Simulation summary

We ran ωB97X-D3(BJ) on the gas-phase oxidative addition MoCl4 + Cl2 → MoCl6 and found that its Cl-Cl distance (broken bond, in the product) is 3.20 Å, its Cl-Cl Mayer bond order (broken bond, in the product) is 0.00, its Mo-Cl distance (new bond in the product) is 2.26 Å, its Mo-Cl Mayer bond order (new bond in the product) is 1.18 and its Hirshfeld charge on the Mo in the product is 0.73 e.